DFT results

compound & space group & method & remark & excess enthalpy over a mechanical mixture of P$\bar{4}$2m Hf$_{3}$ZrO$_{8}$ and P$\bar{4}$2m Ti$_{3}$ZrO$_{8}$ [meV atom⁻¹] \\
\hline
HfO$_{8}$Ti$_{2}$Zr & P422 & HSE06 & doubtful: it includes the strain energy of another functional's geometry & -50.39 \\
Hf2TiZrO8 & P-42m & PBEsol & doubtful: the cell and its end members may not have kept one structure & -30.88 \\